Computed values

Task: estimate the SCAN result for the manganese nickel copper antimonide Mn$_{2}$NiCuSb$_{2}$ (space group P-4m2, tetragonal).
Answer: calculated E$_{g}$ 0.00 eV